Calculated properties

When Pt_Ag× (next to 4 Ag and 8 Pt) in Pt₅Ag₃ (space group Cmmm, no. 65) (periodic cell with 32 atoms) is calculated with HSE06 hybrid DFT, the DOS within ~0.4 eV of EF is 0.602 states/eV per atom.
We ran HSE06 hybrid DFT on bcc vanadium metal and found that its DOS within ~0.4 eV of EF is 1.267 states/eV per atom.